| formula | space group | functional | B_0 [GPa] |
|---|---|---|---|
| WPdNi | #63 | PET-OMat-S (machine-learned potential) | 237 |